Computed values

At the HISS+SOC level, ordered TaSe$_{0.75}$S$_{1.25}$ (space group No. 8) (ordered, space group Cm, 50% unlike pairs) shows a calculated energy gap of 0.00 eV.
According to HSE06, Sr$_{4}$MgZn$_{3}$Ge$_{4}$ (space group No. 25) has a calculated energy gap of 0.00 eV.